| formula | space group | system | functional | mean density of states in a window of roughly ±0.4 eV centred on E$_F$ [states/eV per atom] |
|---|---|---|---|---|
| Ga$_2$Ag$_7$Mg$_3$ | I4/mmm | neutral point defect v$_{Mg}$ (12-fold site), simulation box of 24 atoms | BLYP | 0.286 |